{"formula": "amorphous Ge27As18Te55", "xc": "r2SCAN with HSE06's shift", "remark": "a learned potential made the glass; this method failed a lab check: Tauc gap, between like materials", "computed Tauc gap [eV]": 0.608}